Within GGA-PBE, a Ge-on-Sb substitution (Ge_{Sb}) (site 1 of 2) in Y₄Sb₂S₃ [P6̄m2, no. 187] (x_Ge = 16.7%) is found to have a calculated ε(lowest unoccupied) − ε(highest occupied) of 0.000 eV.

Within HSE06 hybrid DFT, MnCrAl₂O₄Cl₄ [Fmm2, no. 42] is found to have a max. atomic spin moment ms of 3.372 μ_B.

Within GGA-PBEsol, HfSiO₄(110) [F4̄3m, no. 216] (5.8 Å thick film) is found to have a mean nearest-neighbour distance of 1.671 Å, a slab thickness between the outermost nuclei of 4.847 Å and a shortest interatomic distance d_min of 1.543 Å.

An I-on-Te substitution (I_{Te}) (site 3 of 5) in Hf₃Zr₂S₅Te₅ [P3m1, no. 156] (x_I = 20%) was studied in DFT-LDA, where its DOS near EF (about ±0.4 eV) equals 0.352 states/eV per atom.

Ga₂AlSb₃(010) [Imm2, no. 44] (19.5 Å thick film) was studied in GGA-PBE, where its CBM depth below vacuum equals 3.86 eV.

A sheet of BiSbTe3 [R3m] (2 layers) was studied in PBE+D3(BJ), where its cleavage energy Ecl equals 0.46 J/m2.

Ge substituting for Al in Mo6PtAl [Pm-3] (1 in 4) was studied in GGA-PBEsol, where its DOS near EF (about ±0.4 eV) equals 0.629 states/eV per atom.

NaLiTa₂O₆ [R3, no. 146] was studied in DFT-LDA, where its conduction-band effective mass equals 2.33 m_0.

Li₂Ga [Cmcm, no. 63] was studied in SCAN, where its DOS near EF (about ±0.2 eV) equals 0.228 states/eV per atom.

Within vdW-DF2, Sr₂LaTaAs₄(100) [C2/m, no. 12] (14.3 Å thick film) is found to have a work function Φ of 1.18 eV.

Within GGA-PBEsol, a C-on-N substitution (C_{N}) (next to 1 Ga, 2 Mg and 1 Sn) in MgScGaSnN₄ [Pm, no. 6] (biaxially strained by +3.6% in the ordered crystal's own (100) plane, 1 out of 16) is found to have a net spin magnetic moment per cell of 1 μ_B and a max. atomic spin moment ms of 0.395 μ_B.

Within PET-OMat-S (machine-learned potential), the (11-20) surface of SnCSi6 [R3m] (11.2 Å film) is found to have a surface energy γ of 0.93 J/m2.

Within optB88-vdW, a neutral S-on-Se antisite (site 2 of 2) in Cd2SSe [R3m] (32-atom cell, from the pure elements) (remark: doubtful: it includes the strain energy of another functional's geometry) is found to have an E_f of -0.42 eV.

MoSi₂C₃(010) [Imm2, no. 44] (14.4 Å thick film) was studied in GGA-PBE, where its DOS near EF (about ±0.2 eV) equals 0.383 states/eV per atom.

TiSnSe₄ [Imma, no. 74] was studied in PET-OMAD-S (machine-learned potential), where its average volume per atom equals 23.9 Å³ per atom.

Within DFT-LDA, SnSi₅ [C2/m, no. 12] is found to have a calculated ε(lowest unoccupied) − ε(highest occupied) of 0.046 eV.